{"formula": "HfSiO4", "sg": "I41/amd", "case": "Al on Hf's site", "xc": "r²SCAN with HSE06 band edges", "remark": "this method missed its lab check", "maximum stable charge state [e]": 1, "minimum stable charge state [e]": -1}
{"formula": "Aurivillius-phase Ta2Bi2SrO9", "sg": "No. 36", "case": "Nb_Bi center", "xc": "DD-RSH-CAM", "remark": "a further charge may be stable", "maximum stable charge state [e]": 2, "minimum stable charge state [e]": 0.00}
{"formula": "GeSi3", "sg": "No. 115", "case": "Sr_Si center, ordered alloy, Wyckoff position 2g with 2 Si and 2 Ge neighbors at an average distance of 2.38 Å", "xc": "HSE06", "remark": "this method missed its lab check", "maximum stable charge state [e]": 1}
{"formula": "MoTe2 (2H, freestanding monolayer) with an in-plane pair of adjacent V_Te defects", "xc": "HSE06", "remark": "a charge is only barely stable", "highest stable charge state [e]": 1, "lowest stable charge state [e]": -2}
{"formula": "B4C", "sg": "No. 8", "case": "F_C center, at the 2a Wyckoff position with 4 B nearest neighbours, average distance 1.56 Å", "xc": "r²SCAN with HSE06 band edges", "remark": "a charge may not be stable; a further charge may be stable", "maximum stable charge state [e]": 3}
{"formula": "zinc-blende ZnSe", "case": "Mo_i center", "xc": "HSE06", "remark": "a lower state may be missing; a further charge may be stable; this method missed its lab check", "maximum stable charge state [e]": 3, "minimum stable charge state [e]": 0.00}
{"formula": "interstitial vanadium inside the layer in free-standing monolayer 2H-WSe2", "xc": "dielectric-dependent range-separated hybrid r²SCAN", "highest stable charge state [e]": 1, "lowest stable charge state [e]": -1}
{"formula": "orthorhombic GeSe", "case": "In_Ge center", "xc": "HSE06", "remark": "a charge may not be stable; not checked against measurements", "maximum stable charge state [e]": 1, "minimum stable charge state [e]": -1}
{"formula": "polar orthorhombic ZrO2", "case": "Er_Zr center", "xc": "DD-RSH-CAM", "remark": "this method missed its lab check", "maximum stable charge state [e]": 1, "minimum stable charge state [e]": -1}
{"formula": "tetragonal TiPbO3", "case": "Cr_Ti center", "xc": "r²SCAN with HSE06 band edges", "remark": "a charge may not be stable; a further charge may be stable; this method missed its lab check", "maximum stable charge state [e]": 2}
{"formula": "2H-MoS2", "sg": "P63/mmc", "case": "Hf on Mo's site", "xc": "HSE06", "maximum stable charge state [e]": 0.00, "minimum stable charge state [e]": -2}
{"formula": "ferroelectric NbLiO3", "case": "W_Li center", "xc": "HSE06", "maximum stable charge state [e]": 5, "minimum stable charge state [e]": -1}
{"formula": "zinc-blende AlAs", "sg": "F-43m", "case": "Se on As's site", "xc": "HSE06", "remark": "this method missed its lab check", "maximum stable charge state [e]": 1, "minimum stable charge state [e]": 0.00}
{"formula": "cubic Sc2O3", "sg": "Ia-3", "case": "C on Sc's site, on the 24d site with 6 O neighbours at a mean 2.12 Å", "xc": "HSE06", "remark": "this method missed its lab check", "maximum stable charge state [e]": 1, "minimum stable charge state [e]": -1}
{"formula": "c-In2O3", "case": "H_O center", "xc": "r²SCAN with HSE06 band edges", "remark": "a further charge may be stable; this method missed its lab check", "maximum stable charge state [e]": 1, "minimum stable charge state [e]": 0.00}
{"formula": "zinc-blende GaSb", "case": "W_Ga center", "xc": "HSE06", "maximum stable charge state [e]": 1}